DFT results

- Sn<sub>3</sub>GeO<sub>8</sub> in P2/m: rigid-ion Morse (force field) G<sub>H</sub> 123.3 GPa, E<sub>Hill</sub> 313.6 GPa, Poisson's ratio (Voigt–Reuss–Hill average) 0.271, longitudinal sound speed in the polycrystalline material 7.592 km/s, transverse acoustic velocity v<sub>T</sub> in polycrystalline form 4.253 km/s, Debye temperature (elastic) 628.0 K
- W2MoSi6 in C222: PET-MAD-S 1.6 (machine-learned potential) G<sub>H</sub> 148.0 GPa, E<sub>Hill</sub> 356.2 GPa, Poisson's ratio (Voigt–Reuss–Hill average) 0.203, longitudinal sound speed in the polycrystalline material 6.722 km/s, transverse acoustic velocity v<sub>T</sub> in polycrystalline form 4.104 km/s, Debye temperature (elastic) 569.9 K
- Ti<sub>2</sub>GaAl in Cmmm, +1.5% uniaxial strain along [010]: PBE D(E) averaged from about 0.2 eV below to about 0.2 eV above E<sub>F</sub> 0.860 states/eV per atom, mean Fermi speed 3.216 10⁵ m/s, ΔE vs. the undeformed cell 1.142 meV atom⁻¹, uniaxial stress σ (positive in tension) 1.815 GPa
- Hf<sub>3</sub>Zr<sub>4</sub>N<sub>7</sub> in C2/m, +2% biaxial strain in the (100) plane: PBE unit-cell edge length a 10.56 angstrom, b-axis length 3.295 angstrom, c 9.889 angstrom, theoretical density 9.686 g cm⁻³, average distance from each atom to its closest neighbor 2.282 angstrom, minimum distance from N to its nearest neighbors 2.260 angstrom
- Al<sub>2</sub>PAs in R3m, -0.75% biaxial strain in the (0001) plane: PBE strain along the (0001) plane normal 0.380 %
- WMoN<sub>2</sub> in P3m1: PBEsol unit-cell edge length a 2.905 angstrom, c 6.322 angstrom, theoretical density 11.06 g cm⁻³, average distance from each atom to its closest neighbor 1.981 angstrom, minimum distance from N to its nearest neighbors 1.975 angstrom, longest N–neighbour distance in the first coordination sphere 2.061 angstrom
- Al<sub>4</sub>P<sub>2</sub>AsSb in Pmm2, at 6 GPa: HSE06@PBE computed E<sub>g</sub> (direct) 1.198 eV
- W<sub>3</sub>GaN in Pm-3m, -2.4% uniaxial strain along [001]: PET-OMat-S (machine-learned potential) mean atomic volume 13.8 Å³/atom
- Na2H2OS in Pm: SevenNet-l3i5+D3(BJ) (machine-learned potential) (remark: doubtful: it relaxed to a cell whose proportions differ from the given one's by over 8%) mean atomic volume 13.4 Å³/atom
- AlGaN<sub>2</sub> in R-3m, on the lattice of ScGaN2: PBE (remark: without LO-TO splitting) maximum zone-center phonon frequency (no LO-TO splitting) 531 cm-1
- CrTiCN in R3m: PBEsol (remark: not the ground state) formation energy from the elements -0.84 eV atom⁻¹
- LiMnAs in P4/nmm: PET-OMat-S (machine-learned potential) mean atomic volume 14.9 Å³/atom